Computed values

When the step HCOOH* + F* → HCOO* + HF* on Ir(211) with a preadsorbed F coverage of 12.8 nm⁻² (1.09 nm² cell) is calculated with r²SCAN+rVV10//rev-vdW-DF2 (remark: the same calculation in rev-vdW-DF2 missed its lab check on clean surfaces' barriers; the layer rearranges into a higher form than its reference, and a lower one may exist; it binds differently on the clean surface; the clean surface's value is doubtful), the TS energy shift, covered minus clean surface, gas-referenced is 1.66 eV.
When Mo(acac)3(ads) → Mo(CH3C(O)CC(CH3)O)(acac)2(ads) + H(ads) on CH3-precovered Mo(110) (4.6 CH3/nm²) (1.75 nm² cell, acac: acetylacetonate) is calculated with RPBE//rev-vdW-DF2, the TS energy shift, covered minus clean surface, gas-referenced is 4.10 eV.